First-principles data

sulfur mononitride (space group P2₁/c), at 6 GPa | PBEsol+D4 | V/N 13 Å3/atom